DFT results

fluorite-type cobalt disilicide (space group #225), Co-vacancy-assisted migration of Co-site Nb, path: the lowest for long-range travel; RPBE (remark: a rival form or path lies close; not checked against measurements); lowest eigenvalue of the saddle-point elastic dipole tensor relative to the orientation-averaged ground state (positive for lattice expansion) -2.3 eV; middle eigenvalue of ΔP = P_saddle − ⟨P_ground state⟩, with ⟨ ⟩ the average over orientations (positive for lattice expansion) 7.7 eV; max. principal value of the migration dipole tensor, transition state minus orientational average of the ground state (> 0 for expansion) 13.5 eV
surface reaction Al(CH3CH(CH2)CH3)(C5H5)* → Al(CH3CH(CH2)CH3)* + C5H5* on CoAl(110) (Al/Co termination); harmonic transition-state theory on r2SCAN+rVV10//rev-vdW-DF2 (remark: the same calculation in rev-vdW-DF2 missed its lab check on barriers; the program warned about an electronic state; the slab's lower magnetic state isn't used); log10 k_fwd (s⁻¹) at 200 °C 7.5; log10 k_fwd (s⁻¹) at 300 °C 8.5; log10 k_fwd (s⁻¹) at 400 °C 9.3
Co_6/graphene, best structure from the search, no reaction with the substrate; r2SCAN+rVV10 (remark: this method missed its lab check; the reference is hcp Co, though this method puts fcc lower); ΔE per atom relative to bulk metal 2.28 eV
Sr-Zr co-doped wurtzite AlN with 8.33% Sr and 8.33% Zr on the cation sites, unstressed, disorder represented by a single Al40Sr4Zr4N48 quasirandom cell; HSE06 hybrid DFT (remark: the same calculation in r2SCAN+rVV10 missed its lab check); kt^2 6.8 %
amorphous mixed oxide of indium, gallium and zinc in the atomic proportions 3:1:1, Zn atom (bonded to 5 O at 1.92 to 2.21 Å), defect-free, melt-quenched sample 4; r2SCAN meta-GGA (remark: such values missed their lab check; a learned potential made the glass); ⁶⁷Zn quadrupolar coupling constant C_Q -25.7 MHz; quadrupole asymmetry parameter η 0.52
Ta(N(CH3)2)5/purge/SiH4/purge/H2/purge thermal ALD process for TaSi2 on TaSi2(10-12) (Si termination), doses: 10 Pa for 2 s then 100 Pa for 10 s then 100 Pa for 10 s, with 5 s purges; a mean-field microkinetic model on rev-vdW-DF2 (worse than guessing on published processes) (remark: this model missed its lab check; the model has no sink for the precursor's carbon, so any that stays limits growth; saturation is unsure, as dense layers rebuild the surface; no growth of TaSi2, with solid SiC favoured; that may be false, as this functional puts deposition too far uphill); net growth per cycle of silicon at a deposition temperature of 200 °C 0.00 atoms/nm²; net growth per cycle of tantalum at a deposition temperature of 200 °C 0.00 atoms/nm²; net growth per cycle of silicon at a deposition temperature of 300 °C 0.00 atoms/nm²; net growth per cycle of tantalum at a deposition temperature of 300 °C 0.00 atoms/nm²
Ru (0001), bare, reaction RuCp2 → C10H9Ru* + H* (by C-H scission; RuCp2 = bis(cyclopentadienyl)ruthenium) at a full inhibitor layer of butylphosphonic acid (bound by BuPO3H2 → PC4H10O3* + ½ H2; 5.7 per nm²), less one molecule per cell,, supercell area 1.57 nm², p_gas = 10 Pa; transition-state theory on r2SCAN+rVV10 (remark: not checked against measurements; an unconfirmed saddle; assumes that the H is carried off; the reference layer relaxed to a lower form; the top may be a constrained point on the way into the layer; with estimated vibrations); log10 of the net turnover frequency in s⁻¹ at 150 °C, neglecting competing reactions -16.0; log10 of the net turnover frequency in s⁻¹ at 250 °C, neglecting competing reactions -13.0; log10 of the net turnover frequency in s⁻¹ at 350 °C, neglecting competing reactions -10.9
zinc selenide, Au-on-Zn substitution (Au_Zn); DD-RSH-CAM (remark: spin-orbit coupling matters here, and is left out; a charge may not be stable; less sure for a partly filled d or f shell; this method missed its lab check); (+1/0) defect level above the top of the valence band 0.40 eV; donor ionization energy (+1/0) 2.68 eV; acceptor ionization energy (0/-1) 1.02 eV; (0/-1) defect level below the bottom of the conduction band 2.06 eV; vs experimental value: ZnSe (F-43m): defect level above the valence band = 550 meV (for Au, acceptor)
Os + Os system (two neutral atoms in free space), lowest-energy state found, with respect to the isolated atoms; scalar-relativistic PBE0 (remark: not checked against measurements; lacks spin-orbit coupling, which matters here); V(r = 1.8 Å) -0.685 eV; V(r = 2 Å) -2.834 eV
alpha-Al2O3 (space group R-3c), interstitial O, charge +2, spin 1, about C1 symmetry, nucleus: Al with 6 O at 1.77 to 1.94 Å, 1.87 Å from the atom with the most spin; PBEsol on HSE06 geometries (remark: a lower, rearranged state exists; the ground state is unsure); integrated spin magnetization in the atom's Voronoi volume 0.004 electrons
the gas-phase protolysis Ta((CH3)3CN)(N(CH3)2)3 + HCl → Ta((CH3)3CN)(N(CH3)2)2Cl + HN(CH3)2; ωB97X-D3(BJ); ΔrS(298 K, 1 bar) 32.5 J/(mol K); ZPE contribution to the enthalpy of reaction 15.3 kJ/mol
interstitial oxygen in amorphous InGaZnO4, defect of charge -1, O–Ga, O–Zn and O–Zn bonds 1.93, 1.96 and 2.02 Å long, respectively; r2SCAN meta-GGA (remark: a learned potential made the glass); net charge on that O (Bader partitioning) -0.92 e
gas-phase proton-transfer reaction SiH2Cl2 + HI → SiHCl2I + H2; ωB97M-V//ωB97X-D3(BJ); heat of reaction ΔH at 298 K -60.9 kJ/mol; Gibbs free energy of reaction at 100 °C and 1 bar -53.5 kJ/mol; Gibbs free energy of reaction at 200 °C and 1 bar -51.8 kJ/mol; Gibbs free energy of reaction at 300 °C and 1 bar -50.3 kJ/mol; Gibbs free energy of reaction at 400 °C and 1 bar -49.0 kJ/mol
bond scission of adsorbed (CH3)3CNH2 that gives CH3C(CH2)(CH3)NH2* and H* on nickel (111); r2SCAN+rVV10//rev-vdW-DF2 (remark: the same calculation in rev-vdW-DF2 missed its lab check); activation energy from the adsorbed reactant 0.80 eV; saddle-point energy with respect to the gaseous reactant -0.57 eV
InGaZnO4:Nb (R3m) at a doping concentration of 7.7×10²⁰ cm⁻³ (6.25% of Zn replaced), non-SOC calculation, crystal with distinct Ga and Zn layers, ordered array of charge-neutral dopants, undoped lattice constants from r2SCAN; r2SCAN meta-GGA (remark: not checked against measurements; dopant states pin the Fermi level, so the carrier count is an estimate); cell volume times rms matrix element of the dopant potential between conduction states separated by 0.60 Å⁻¹ and lying 1.09 eV from the band edge 14 eV Å³
bare NiSi(010), in the setting Pnma, whose b is the shortest axis, Si atom (bonded to 4 Cl, and to Si of the surface) of intact adsorbed SiCl4, coverage 0.89 per nm²; r2SCAN on r2SCAN+rVV10 geometries (remark: the thin slab distorts; the surface is metastable, as it has a lower form; at best metastable, as a reacted form is lower); net Bader charge of the silicon atom in the ground state 1.70 e; Bader atomic charge q(Si) in the core-hole final state, hole charge counted 1.00 e; Bader electron gain ΔN of the adsorbate in response to core ionization (overestimates the transferred charge) 0.94